[PBEsol on HSE06 geometries] wurtzite gallium nitride, pair made of substitutional magnesium on the gallium site and substitutional manganese on the gallium site (MgGa–MnGa), charge 0, spin 3/2, about Cs symmetry, nucleus: Ga with 4 N at 1.94 to 1.98 Å, 3.18 Å from the atom with the most spin, mean of 2 alike (remark: the isotropic part lacks core polarization): isotropic ⁶⁹Ga hyperfine coupling a = 35.5 MHz, axial ⁶⁹Ga hyperfine coupling b (A∥ = a + 2b) = 2.44 MHz
[ωB97M-V/SMD//B3LYP-D4] water-mediated cleavage of the Si-O bond of Si(CH2CH2CF3)(OH)2-OSiH3 in the aqueous phase (cluster stand-in for a low-k film or silane monolayer), 3 additional explicit water molecules, pure water, associative mechanism (remark: this method missed its lab check; the change with temperature is unreliable): Gibbs energy barrier at 80 °C (largest rise from the reactants or any minimum reached first) = 115.4 kJ/mol, log10 of the Eyring rate per bond in s⁻¹ (80 °C, in pure water) = -4.2, Gibbs energy barrier at 160 °C (largest rise from the reactants or any minimum reached first) = 132.3 kJ/mol, log10 of the Eyring rate per bond in s⁻¹ (160 °C, in pure water) = -3.0